DFT results

cubic Au (100) on top of cubic LaP (100)
functional: r2SCAN+rVV10
shortest distance across: 2.41 Å
interface dipole: 1.52 eV

monolayer SnS stacked on monolayer Cu2WS4
functional: r2SCAN+rVV10 with HSE06 band edges
remark: this method failed a lab check: barrier for holes
hole barrier from the lower sheet into the upper: -1.14 eV

tetragonal CdSnP2 (110)/orthorhombic Sc2Te3 (001) heterointerface
functional: r2SCAN+rVV10 with HSE06 band edges
valence offset (film less substrate): -0.774 eV
conduction offset (film less substrate): 0.0965 eV

hexagonal SrPd5 (10-10)/cubic CaSe (100) contact
functional: r2SCAN+rVV10 with HSE06 band edges
remark: this method failed a lab check: a barrier's change between two metals on one substrate
electron barrier: 1.11 eV
hole barrier: 1.74 eV

Zn (0001) in contact with MgWO4 (−111) (wolframite structure)
functional: r2SCAN+rVV10 with HSE06 band edges
electron barrier: 0.463 eV

WSe2 monolayer on a V (110) electrode
functional: r2SCAN+rVV10 with HSE06 band edges
remark: this method failed a lab check: a barrier's change between two contacts, against spectra
electron barrier: 0.827 eV
hole barrier: 0.922 eV

tetragonal In (001) on top of orthorhombic Mo2C (010)
functional: r2SCAN+rVV10
work of separation: 2.83 J/m²
shortest distance across: 2.37 Å
contact potential: -0.261 eV

P63/mcm Nb5N6(10-10) on Fm-3m Au(100), fit 4
functional: r2SCAN+rVV10
work of separation: 2.79 J/m²
shortest distance across: 2.67 Å
contact potential: -1.51 eV